Calculated properties

Within one-shot HSE06 on r2SCAN+rVV10 orbitals and geometries, a vacuum-separated ZrO2 (100) slab containing 6 cation planes and constructed from the non-centrosymmetric orthorhombic structure (space group Pca2_1) (polar axis c, 1×2 cell, bare, doped with 1 La for Zr and 1 F for O per 51 Å² cell, dopants in the middle layers) (remark: not checked against measurements) is found to have an E_sol(La), hexagonal La2O3 and HF consumed, monoclinic ZrO2 and H2O released of -0.287 eV per La.